Calculated properties

Calculations on the reaction MoF5(g) + 5/4 SiHCl3(g) + 5/4 H2(g) → Mo(s) + 5/4 SiF4(g) + 15/4 HCl(g) with r2SCAN+rVV10//rev-vdW-DF2 (remark: this method missed its lab check, putting depositions too far uphill) yield an electronic reaction energy of -2.90 eV, a reaction free energy with each gas at 1 bar (200 °C) of -3.60 eV, a reaction free energy with each gas at 1 bar (300 °C) of -3.75 eV and a reaction free energy with each gas at 1 bar (400 °C) of -3.90 eV. With rev-vdW-DF2, we obtain for the gas-to-solid reaction forming one ScSi(s) from ScBr₃(g) and 5/6 Si₃H₈(g), with 3/2 SiBr₂(g) and 10/3 H₂(g) as by-products (remark: this method missed its lab check, putting depositions too far uphill) an electronic reaction energy of 1.97 eV, a reaction free energy with each gas at 1 bar (200 °C) of 0.33 eV, a reaction free energy with each gas at 1 bar (300 °C) of 0.03 eV and a reaction free energy with each gas at 1 bar (400 °C) of -0.28 eV. With rev-vdW-DF2, we obtain for the reaction Rh(Me-amd)(CO)2(g) → Rh(s) + CH3NC(CH3)NCH2(g) + 2 CO(g) + 1/2 H2(g) (Me-amd: N,N'-dimethylacetamidinate) (remark: this method missed its lab check, putting depositions too far uphill) an electronic reaction energy of 2.49 eV, a reaction free energy with each gas at 1 bar (200 °C) of 0.56 eV, a reaction free energy with each gas at 1 bar (300 °C) of 0.22 eV and a reaction free energy with each gas at 1 bar (400 °C) of -0.12 eV. Calculations on the reaction TiI4(g) + 4 SiH2Cl2(g) → TiSi2(s) + SiCl2(g) + SiI2(g) + 6 HCl(g) + 2 HI(g) with r2SCAN+rVV10//rev-vdW-DF2 (remark: this method missed its lab check, putting depositions too far uphill) yield an electronic reaction energy of 9.66 eV, a reaction free energy with each gas at 1 bar (200 °C) of 6.26 eV, a reaction free energy with each gas at 1 bar (300 °C) of 5.62 eV and a reaction free energy with each gas at 1 bar (400 °C) of 4.97 eV.